First-principles data

Q: What does r²SCAN give for ordered Ta₀.₅Nb₀.₅C (P4/mmm) (at 10 GPa)?
A: The calculated electronic band gap is 0.00 eV.

Task: estimate the GGA-PBE result for ZrTi₂N₃ (I4/mmm) (+2% biaxial strain in the (001) plane).
Answer: density of states within about 0.2 eV of the Fermi energy 0.414 states/eV per atom, E_strain 15.07 meV/atom and average in-plane stress (σ_xx + σ_yy)/2 (tensile > 0) 10.82 GPa